α-beryllia, complex of In incorporated on the Be sublattice and a missing Be atom, in the lowest-energy configuration along its migration path / HSE06 hybrid DFT (remark: a rival form or path lies close; not checked against measurements) / minimum eigenvalue of the elastic dipole tensor P(q = -1), electron chemical potential at the VBM (positive for a defect that expands the host) 12.0 eV / intermediate principal component of the defect elastic dipole in charge state -1, Fermi energy at the valence-band maximum, positive for a defect that expands the host 22.6 eV / largest principal value of the elastic dipole tensor in charge state -1 with the Fermi level at the VBM (positive for lattice expansion) 32.9 eV
monoclinic zirconium oxide, complex of Mg incorporated on the Zr sublattice and N incorporated on the O sublattice, lowest-energy configuration for each charge state / DD-r²SCAN (remark: the supercell may bias an open shell's anisotropy; not checked against measurements) / minimum eigenvalue of the elastic dipole tensor P(q = +2), electron chemical potential at the VBM (positive for a defect that expands the host) 1.4 eV / intermediate principal component of the defect elastic dipole in charge state +2, Fermi energy at the valence-band maximum, positive for a defect that expands the host 7.2 eV / largest principal value of the elastic dipole tensor in charge state +2 with the Fermi level at the VBM (positive for lattice expansion) 9.5 eV
ferroelectric orthorhombic hafnium dioxide, complex of Al incorporated on the Hf sublattice and Y incorporated on the Hf sublattice, lowest-energy configuration for each charge state / DD-r²SCAN (remark: not checked against measurements) / minimum eigenvalue of the elastic dipole tensor P(q = -2), electron chemical potential at the VBM (positive for a defect that expands the host) 0.6 eV / intermediate principal component of the defect elastic dipole in charge state -2, Fermi energy at the valence-band maximum, positive for a defect that expands the host 4.2 eV / largest principal value of the elastic dipole tensor in charge state -2 with the Fermi level at the VBM (positive for lattice expansion) 17.1 eV
β-Ga2O3 (C2/m), Ca on Ga's site next to Si on Ga's site, in its lowest form at each charge / HSE06 hybrid DFT (remark: the supercell may bias an open shell's anisotropy; not checked against measurements) / minimum eigenvalue of the elastic dipole tensor P(q = +1), electron chemical potential at the VBM (positive for a defect that expands the host) 5.1 eV / intermediate principal component of the defect elastic dipole in charge state +1, Fermi energy at the valence-band maximum, positive for a defect that expands the host 9.9 eV / largest principal value of the elastic dipole tensor in charge state +1 with the Fermi level at the VBM (positive for lattice expansion) 14.3 eV